r²SCAN predicts that Be-substituted wurtzite ZnO (4.17% cation-site substitution) (fully relaxed Zn46Be2O48 supercell, one special quasi-random structure) (remark: the same calculation in r2SCAN+rVV10 missed its lab check) has an optical permittivity perpendicular to c of 4.23 and an optical permittivity along c of 4.30.